Ac2O2BrCl (P4mm) by HLE17 => calculated band gap 5.4 eV
C1 Hf2 N1 (#129), (100) surface plane, 9.7 Å thick layer by r2SCAN meta-GGA => calculated band gap 0.0 eV
Co1 Ge3 Ti4 (#140) by r2SCAN+rVV10 => calculated band gap 0.0 eV
In4GaP4As (I-4m2), (100) surface, 4.1 Å film by HSE06 hybrid DFT => calculated band gap 2.0 eV
Co5 Fe1 Ga4 (#123), (110) surface plane, 8.0 Å thick layer by HSE06 hybrid DFT => calculated band gap 0.0 eV
ZrPdAg (P63/mmc), (11-20) surface, 9.4 Å film by SCAN+rVV10 => calculated band gap 0.0 eV
NaAcTe2 (R-3m), (11-20) surface, 9.4 Å film by r2SCAN-L => calculated band gap 2.0 eV
NiAl (P3m1), (11-20) surface, 6.8 Å film by DFT (PBEsol) => calculated band gap 0.0 eV; vs measured: bulk NiAl (CsCl structure, Pm-3m): band gap = 0 eV (metallic, no gap)
Ag2 Cu3, (101) thin film, ≈8-Å-thick layer by HSE12 => calculated band gap 0.0 eV
lithium hexafluoroplumbate (Li₂PbF₆) (#162), (112̄0) surface plane, 5.0 Å thick layer by HSE06 hybrid DFT => calculated band gap 4.7 eV
Cu1 Mg1 P1 (#129) by HSE06 hybrid DFT => calculated band gap 0.7 eV
Co1 Pd2 (#139), (001) surface plane, 5.5 Å thick layer by HSE06 hybrid DFT => calculated band gap 0.0 eV
Ir4Co, (0001) film, about 11 Å thick ({111} on the underlying cubic axes), with Ru for the outermost Ir by HSE06 hybrid DFT => calculated band gap 0.0 eV
VTaO4 (P21/c) by HSE06 hybrid DFT => calculated band gap 2.3 eV
MnTe (F-43m) by HSE06 hybrid DFT => calculated band gap 1.7 eV; vs measured: MnTe (zincblende, F-43m): band gap = 3.2 eV (film, metastable, MBE-grown)
Ca2 Cu1 Pd2 (#71), (100) surface plane, 4.2 Å thick layer by HSE06 hybrid DFT => calculated band gap 0.0 eV